A neutral vacant Sn site (Va_Sn) (site 2 of 2) in Ni₃Ag₃Sn₂ [Pmm2] (supercell size: 32 atoms) was studied in DFT-HSE06, where its electronic DOS in a window of about ±0.4 eV centered on the Fermi energy equals 0.400 states/eV per atom.
TaCoTe5 [Cmcm] was studied in DFT-PBEsol, where its electronic DOS in a window of about ±0.4 eV centered on the Fermi energy equals 0.607 states/eV per atom.